Calculated properties

At the HSE06 hybrid DFT level, rhombohedral intermetallic CoAuSn$_6$ (R$\bar{3}$) shows a D(E) averaged from about 0.4 eV below to about 0.4 eV above E$_F$ of 0.361 states/eV per atom.
According to DFT (PBEsol), rhombohedral intermetallic Ir$_3$Co$_4$ (R$\bar{3}$m) has a v$_t$ (polycrystal) of 3.209 km s⁻¹ and a Θ$_D$ (elastic) of 460.3 K.
At the HSE06 hybrid DFT level, the tetragonal CdZn$_2$SSe$_2$ (100) surface (I$\bar{4}$m2) (film 10.0 angstroms in thickness) shows a computed band-gap energy of 2.48 eV.
At the WC level, tetragonal intermetallic CrCuAl (P4/nmm) shows a D(E) averaged from about 0.4 eV below to about 0.4 eV above E$_F$ of 0.470 states/eV per atom.
According to r²SCAN+rVV10, $\mathrm{Mo_{Cu}}$ in orthorhombic Cu$_2$GeSe$_3$ (25% Mo substitution) has a D(E) averaged from about 0.4 eV below to about 0.4 eV above E$_F$ of 0.308 states/eV per atom.
At the TASK level, $\mathrm{V_{Ga}}$[0] (site 2 of 8) in triclinic ordered GaSe$_{0.375}$S$_{0.625}$ (P1) (32-atom simulation cell) (remark: doubtful) shows a total spin magnetic moment of the cell of 1 μ_B.
According to PBEsol+SOC, tetragonal intermetallic Zr$_2$FeIn (P4/mmm) has a computed band-gap energy of 0.00 eV.
At the r²SCAN+rVV10 level, $\mathrm{B_{C}}$ (next to 1 Al) in orthorhombic yttrium aluminum carbide Y$_3$AlC$_3$ (Pmma) (1 of 12 replaced) (remark: doubtful: it includes the strain energy of another functional's geometry) shows a ΔE$_{sub}$ of 1.15 eV.
At the HSE06 hybrid DFT level, the tetragonal zinc antimonide ZnSb$_2$ (100) surface (P4$_3$2$_1$2) (film 8.9 angstroms in thickness) shows a computed smallest valence-to-conduction band gap at the same k-point of 1.430 eV.
At the SCAN+rVV10 level, a neutral B vacancy in HfRh3B (Pm-3m) (35-atom cell) (remark: doubtful) shows a total spin magnetic moment of the cell of 0.484 μ_B and a highest spin magnetic moment among all atomic sites of 0.035 μ_B.
According to DFT (PBEsol), rhombohedral copper indium telluride CuInTe$_2$ (R3m) has a D(E) averaged from about 0.4 eV below to about 0.4 eV above E$_F$ of 0.159 states/eV per atom.
At the r²SCAN+D3(BJ) level, $\mathrm{Hf_{Sb}}$ in rhombohedral BaSb$_2$B$_2$O$_7$ (R32) (1 of 8 replaced) shows a ΔE$_{sub}$ of -2.56 eV.
At the HSE06 hybrid DFT level, the rhombohedral nickel boride NiB$_4$ (11$\bar{2}$0) surface (R$\bar{3}$m) (film 5.8 angstroms in thickness) (remark: doubtful) shows a work function of 5.23 eV.
According to DFT (PBEsol), $\mathrm{V_{Zr}}$[0] (site 1 of 3) in trigonal Hf$_3$Zr$_3$C$_2$N$_4$ (P3m1) (36-atom simulation cell) has a D(E) averaged from about 0.4 eV below to about 0.4 eV above E$_F$ of 0.246 states/eV per atom.
At the TASK level, orthorhombic ordered BaS$_{0.25}$Se$_{0.75}$ (Pmmm) shows a computed largest E$_g$ near the Fermi energy of 3.471 eV and a computed energy gap between occupied and unoccupied states of 3.471 eV.
According to PBEsol+D3(BJ), Cs2Se (Fdd2) has a computed band-gap energy of 1.89 eV.
According to SevenNet-0 (machine-learned potential), $\mathrm{Pb_{Sn}}$[0] in a sheet of lead tin selenide PbSnSe$_2$ (36-atom supercell, elemental reference states) (remark: doubtful: it includes the strain energy of another functional's geometry) has an E$_f$ of -0.18 eV.
According to optB88-vdW, the (11-20) surface of Pt2CuZn (R-3m) (8.3 Å film) has a D(E) averaged from about 0.2 eV below to about 0.2 eV above E$_F$ of 0.541 states/eV per atom.
At the r²SCAN+SOC level, orthorhombic intermetallic IrIn$_3$ (Cmcm) shows a D(E) averaged from about 0.4 eV below to about 0.4 eV above E$_F$ of 0.368 states/eV per atom.
According to DFT (PBEsol), orthorhombic GaAl$_2$As$_2$Sb (Imm2) (remark: without LO-TO splitting) has a maximum zone-center phonon frequency (no LO-TO splitting) of 347 cm-1.
According to vdW-DF-C09, orthorhombic scandium zinc germanide Sc$_2$Zn$_3$Ge (Fmmm) has a D(E) averaged from about 0.4 eV below to about 0.4 eV above E$_F$ of 0.544 states/eV per atom.
At the DFT-LDA level, orthorhombic ordered HfAl$_{0.5}$Ga$_{2.5}$ (Cmmm) (remark: doubtful: it includes the strain energy of another functional's geometry) shows a ΔE$_f$ of -0.42 eV per atom.
At the DFT (PBEsol) level, rhombohedral rhodium aluminum sulfide RhAl$_3$S$_6$ (R$\bar{3}$) shows a bulk modulus B of 83 GPa.
At the HSE06 hybrid DFT level, the monoclinic potassium cadmium tin sulfide K$_2$CdSnS$_4$ (100) surface (C2) (film 14.2 angstroms in thickness) shows a computed band-gap energy of 2.89 eV. Measurements on bulk K2CdSnS4 (monoclinic) find a band gap of 2.2 eV.
At the r²SCAN+rVV10 level, monoclinic Hg$_2$ZnSTe$_2$ (Cm) (remark: doubtful: the k-points may have missed a band edge, or a crossing of bands) shows a computed energy gap between occupied and unoccupied states of 0.067 eV.
At the vdW-DF level, $\mathrm{Fe_{Mn}}$ in rhombohedral sodium manganese chloride NaMnCl$_3$ (R$\bar{3}$) (1 of 6 replaced) (remark: doubtful: it includes the strain energy of another functional's geometry) shows a ΔE$_{sub}$ of 1.45 eV.
According to HSEsol, $\mathrm{V_{Cl}}$[0] (next to 1 Cd and 2 Mg) in a sheet of magnesium cadmium chloride MgCd$_2$Cl$_6$ (27-atom simulation cell) (remark: doubtful) has an electron affinity (EA) of 4.20 eV.
At the TASK level, the orthorhombic yttrium palladium arsenide YPdAs (100) surface (Pnma) (film 13.9 angstroms in thickness) shows a work function of 0.91 eV.
At the DFT (PBEsol) level, the cubic intermetallic La$_2$NiGa$_6$ (111) surface (Fm$\bar{3}$m) (film 5.1 angstroms in thickness) shows a work function of 3.24 eV.
According to r²SCAN+rVV10, a two-dimensional crystal of orthorhombic YTeBr (Pmmn) (2 ML) has a computed band-gap energy of 1.72 eV.
At the r²SCANh level, monoclinic ordered Mg$_{0.4}$Zn$_{0.6}$S (C2) shows a mean atomic volume of 20.8 Å3/atom.
At the DFT (PBEsol) level, the (100) surface of Na2TlPS4 (I-42m) (3.5 Å film) shows an electron affinity (EA) of 3.59 eV.